Simulation summary

Task: estimate the r²SCAN molecular dynamics result for the recoil ejection of SiF from the surface of (100) face of silicon, 2×1 reconstructed and covered with one chlorine per dimer atom, after 6.8 chlorine atoms per square nanometer are swapped for fluorine (single trajectory, recoil energy 8.553 eV, whole SiF group kicked along the outward surface normal, 3 Si–Si bonds to the surface, group's Si atom 1.51 Å below the topmost atom, 1.18 nm² cell, 0 K).
Answer: potential energy change at 101.88 fs 6.49 eV and potential energy change at 124.66 fs 6.69 eV